DFT results

Task: estimate the PBEsol result for CaSeO2 (P1).
Answer: thermal pressure coefficient at 300 K (PBEsol) 1.97 MPa/K

Q: What does PBEsol give for CaPtAs (I4₁md, No. 109)?
A: The thermal pressure coefficient at 300 K (PBEsol) is 3.02 MPa/K.

Task: estimate the PBEsol result for Zr₃O (R3̄c, No. 167).
Answer: thermal pressure coefficient at 300 K (PBEsol) 2.80 MPa/K and absolute value of the thermal pressure coefficient at 300 K (PBEsol) 2.80 MPa/K

Q: What does PBEsol give for LaRu₂P₂ (I4/mmm, No. 139)?
A: The thermal pressure coefficient at 300 K (PBEsol) is 1.83 MPa/K.